{"formula": "WCr₂BiO₈", "sg": "Cmmm, #65", "case": "neutral oxygen vacancy (next to 2 Cr), 24 atoms per supercell, pure elements as reference", "xc": "r2SCAN", "remark": "doubtful: it includes the strain energy of another functional's geometry", "defect formation energy [eV]": 1.9}
{"formula": "SrCoZnP (101) surface", "sg": "P4/nmm, #129", "case": "3.5 Å slab", "xc": "HSEsol", "theoretical band gap [eV]": 0.0}
{"formula": "VBiO3", "sg": "Pnma", "xc": "PBEsol", "density of states within about 0.4 eV of the Fermi level [states/eV per atom]": 0.486, "spin polarisation near the Fermi level [%]": 96.24, "largest spin moment on one atom [μB]": 1.559}
{"formula": "Au₅Ag₂Zn₅", "sg": "C2/m, #12", "case": "neutral zinc on the gold site (next to 2 Ag, 3 Au and 7 Zn), supercell size: 36 atoms", "xc": "r2SCAN+D4", "remark": "doubtful", "density of states within about 0.4 eV of the Fermi level [states/eV per atom]": 0.273}
{"formula": "RbLi₂InCl₆", "sg": "R-3, #148", "xc": "PBEsol", "bulk modulus [GPa]": 16}
{"formula": "Sc₅PdGa₄ (110) surface", "sg": "P4/mmm, #123", "case": "9.4 Å slab", "xc": "r2SCAN+SOC", "surface energy [J/m²]": 1.3}
{"formula": "Sc₄TiO₄Se₄ (100) surface", "sg": "C2/m, #12", "case": "13.1 Å slab", "xc": "HSE12s", "remark": "doubtful", "theoretical smallest direct gap [eV]": 0.207}
{"formula": "TiV₃N₂", "sg": "Imma, #74", "xc": "vdW-DF-cx", "density of states within about 0.4 eV of the Fermi level [states/eV per atom]": 0.823}
{"formula": "YFeF₆", "sg": "Fm-3m, #225", "xc": "PBEsol", "remark": "without LO-TO splitting", "top optical phonon [cm⁻¹]": 619}
{"formula": "hexagonal Mn₃Sn", "sg": "P6₃/mmc, #194", "case": "zinc substituting for tin, 1-in-6 replacement", "xc": "PET-OMat-S (machine-learned potential)", "substitution energy [eV]": 0.6}
{"formula": "VSe2", "sg": "P63/mmc", "case": "sheet, 4 layers", "xc": "HSE06+D3(BJ)", "density of states within about 0.2 eV of the Fermi level [states/eV per atom]": 0.117, "spin polarisation near the Fermi level [%]": 66.04, "largest spin moment on one atom [μB]": 1.363}
{"formula": "PdAu₂Ag₅", "sg": "Pbam, #55", "case": "nickel substituting for silver (site 1 of 3), 10% Ni doping", "xc": "vdW-DF3-opt1", "density of states within about 0.4 eV of the Fermi level [states/eV per atom]": 0.451}
{"formula": "LaYBi2", "sg": "R-3m", "case": "Ge substituting for Bi, 1 in 14", "xc": "HISS", "density of states within about 0.4 eV of the Fermi level [states/eV per atom]": 0.166}
{"formula": "Cs₂BaThS₄", "sg": "P2/m, #10", "case": "arsenic substituting for sulfur (next to 1 Th), 12.5% As doping", "xc": "r2SCAN", "net spin moment of the cell [μB]": 1, "largest spin moment on one atom [μB]": 0.598}
{"formula": "Ni₄ZnAl₃", "sg": "P4/mmm, #123", "xc": "vdW-DF3-opt2", "density of states within about 0.4 eV of the Fermi level [states/eV per atom]": 0.465}
{"formula": "ordered In₀.₅Al₀.₂₅Ga₀.₂₅S", "sg": "C2, #5", "xc": "PBEsol", "energy of formation [eV per atom]": -0.7}